Simulation summary

Compound & Symmetry & System & Method & Surface energy γ [J/m^2] \\
\hline
(110)-oriented TiNb2Mo3 surface & No. 38 & 7.8 Å thick layer & r2SCAN meta-GGA & 2.84 \\
(10-10)-oriented Ti2Al surface & No. 189 & 17.3 Å thick layer & r²SCAN+D3(BJ)-ATM & 2.10 \\